DFT results

A Sc substitutional on Hf adjacent to the Cu interstitial in monoclinic hafnia [#14] (charge +1, spin 1/2, about C1 symmetry, nucleus: O with 1 Cu at 1.91 Å and 3 Hf at 2.13 to 2.20 Å, 1.91 Å from the atom with the most spin) was studied in r2SCAN on HSE06 geometries (remark: in a test radical the isotropic part was over 25% off the all-electron value), where its a_iso(¹⁷O) equals -35.0 MHz and its A_dip(¹⁷O) (A∥ = A_iso + 2A_dip) equals -17.7 MHz.
Within DD-PBE0 on HSE06 geometries, a Cl substitutional on O adjacent to a Cl substitutional on O in alpha-aluminum oxide (charge +1, spin 1/2, about C1 symmetry, nucleus: O with 4 Al at 1.84 to 1.97 Å, 2.63 Å from the atom with the most spin) (remark: this charge is never the stable one) is found to have an a_iso(¹⁷O) of -123 MHz, an A_dip(¹⁷O) (A∥ = A_iso + 2A_dip) of -11.8 MHz, a ¹⁷O CQ of 2.09 MHz and a Voronoi atomic spin population ρ of 0.096 electrons.